Compound; System; Functional; d(Si–Ge) for the bond to the leaving group [Å]; Magnitude of the imaginary vibrational frequency [1/cm]; Forming Si–F bond distance [Å]; Entering group–reaction centre–leaving group angle [°]
SiGe model cluster Si(GeH3)2(OH)-GeH3 at the first transition state of its silicon–germanium bond cleavage by HF in aqueous medium; "3 further explicit waters, etchant at 1 mol/L, associative path; at this point: Si-F forms and 2 H transfers"; B3LYP-D4/C-PCM; 2.491; 305; 1.922; 174